## zinc-blende ZnSe (F-43m), density: 18, kelvin: 300, masses: electron 0.13 hole 1.97
the equilibrium of acceptors and holes results
electron chemical potential at room temperature measured from the top of the valence band: 0.16 eV
fraction of dopant charge compensated by intrinsic defects: 0.0 %

## wurtzite zinc oxide (P6₃mc), density: 18, kelvin: 300, masses: electron 0.2 hole 2.94
the equilibrium of acceptors and holes results
electron chemical potential at room temperature measured from the top of the valence band: 0.44 eV
fraction of dopant charge compensated by intrinsic defects: 0.0 %